Calculated properties

* WMoSe2Te2 in P-6m2, +1.5% biaxial strain in the (0001) plane, other dimensions held: PBE+D3(BJ) conduction-band effective mass 0.66 m₀
* AlInCu2O4 in P-3m1: rev-vdW-DF2+U conduction-band effective mass 0.47 m₀
* ScY3O6 in R3, ε_biax = +1% in the (10-10) plane: PBEsol (remark: doubtful) conduction-band effective mass 0.65 m₀
* cubic perovskite MgCsF3, +1.5% [111] uniaxial strain: PBE conduction-band effective mass 0.44 m₀
* tetragonal PbTiO3 in P4mm, +3% uniaxial strain along [001]: PBE (remark: doubtful: it relaxed to a cell whose proportions differ from the given one's by over 8%) conduction-band effective mass 1.00 m₀
* LiAsWO6 in Imma: r2SCAN conduction-band effective mass 1.19 m₀
* cubic PbCsCl3 in Pm-3m: vdW-DF-cx conduction-band effective mass 0.26 m₀
* Pb6SSe3Te2 in Pm: mBJ (remark: doubtful) conduction-band effective mass 0.18 m₀
* chalcopyrite MgSiN2 in I-42d, -1% uniaxial strain along [001]: PBE conduction-band effective mass 0.43 m₀
* α-cristobalite SiO2: PBE conduction-band effective mass 0.72 m₀ [experimental value: SiO2 (amorphous): electron mass 0.5 m_e (film, tunnelling effective mass, thermally grown thin oxide, Fowler-Nordheim tunnelling)]
* PbCdO2, two-dimensional (2D) nanosheet, strained +1% along both in-plane axes: MS2 conduction-band effective mass 0.64 m₀
* Mg2GaAl3O8 in C2/m, -1.6% biaxial strain in the (100) plane: PBE conduction-band effective mass 0.34 m₀
* TiSnPb2O6 in Fm-3m, at 6 GPa: PBEsol conduction-band effective mass 0.27 m₀
* TiZrHf2O8 in Cm, ε_biax = -2% in the (010) plane: PBEsol conduction-band effective mass 0.89 m₀
* Ga3InP4 in Cm: PBEsol conduction-band effective mass 0.11 m₀
* wurtzite GaP in P63mc, ε_biax = +0.8% in the (10-10) plane: LDA conduction-band effective mass 0.17 m₀ [experimental value: GaP (F-43m): electron mass 0.25 m_e (n-type, cyclotron mass, B along [100], pulsed-field cyclotron resonance)]
* Mg5CdS3Te3 in P3m1: LDA conduction-band effective mass 0.18 m₀
* NbLuO4 in Cmmm: r2SCAN conduction-band effective mass 0.89 m₀
* Ta2O5 in Pmm2, +0.75% shear strain between [001] and [100]: optB88-vdW conduction-band effective mass 0.57 m₀
* AlB3N4 in Pmm2, at 4.5 GPa: vdW-DF-C09 conduction-band effective mass 0.63 m₀
* GeSi5 in P3m1, +2% uniaxial deformation along [0001], cell otherwise fixed: GFN1-xTB (tight binding) conduction-band effective mass 0.32 m₀
* Al2BiLuO6 in P4/mmm: PBE conduction-band effective mass 0.42 m₀
* Sn6CdCaS8 in P-42m: PBE conduction-band effective mass 0.54 m₀
* Cs2HgCl4 in P21: PBEsol+D3(BJ) (remark: doubtful: it relaxed to a cell whose proportions differ from the given one's by over 8%) conduction-band effective mass 0.52 m₀